{"compound": "HfV2O7", "space_group": "#205", "system": "point defect Re_{V}, 1 in 8", "method": "HISS", "calculated widest gap in the density of states around EF [eV]": 2.785, "calculated energy gap between occupied and unoccupied states [eV]": 2.035, "total magnetic moment per cell [μB]": 2, "maximum local spin moment [μB]": 0.878}